Calculated properties

[r²SCAN+rVV10] Pb(001) coating on Al-terminated AlB2(0001): work of separation W_sep = 1.05 J m⁻², work of adhesion W_ad (at most 2γ_metal) = 0.93 J m⁻², contact angle θ = 0 °, interlayer distance at the interface = 2.53 Å
[r²SCAN+rVV10] Nb3Sn(111) on top of TiSi(001): work of separation W_sep = 3.59 J m⁻², shortest interatomic distance across the interface = 2.46 Å, ΔΦ (Nb3Sn relative to TiSi) = -0.25 eV
[r²SCAN+rVV10] BaMg2P2(0001) on top of BaAl2O4(0001): work of separation W_sep = 1.67 J m⁻², shortest interatomic distance across the interface = 2.00 Å, interfacial dipole = 1.18 eV
[r²SCAN+rVV10] MnPd(110) on top of Nb5Te4(100): work of separation W_sep = 1.38 J m⁻², shortest interatomic distance across the interface = 2.50 Å, ΔΦ (MnPd relative to Nb5Te4) = 0.04 eV
[r²SCAN+rVV10] Fm-3m PbSe(110) on Fm-3m Rb2S(110): work of separation W_sep = 0.54 J m⁻², shortest interatomic distance across the interface = 2.80 Å, interfacial dipole = 1.94 eV
[r²SCAN+rVV10] δ-NbN(100) on top of LiGa(111): work of separation W_sep = 1.41 J m⁻², shortest interatomic distance across the interface = 1.89 Å, ΔΦ (NbN relative to LiGa) = -0.08 eV
[r²SCAN+rVV10] Li2CN2(101) on top of BiTaO4(010): work of separation W_sep = 0.69 J m⁻², shortest interatomic distance across the interface = 1.91 Å, interfacial dipole = 0.71 eV
[r²SCAN+rVV10] RbO(011) on top of NaHoS2(0001): work of separation W_sep = 0.66 J m⁻², shortest interatomic distance across the interface = 2.15 Å, interfacial dipole = 0.09 eV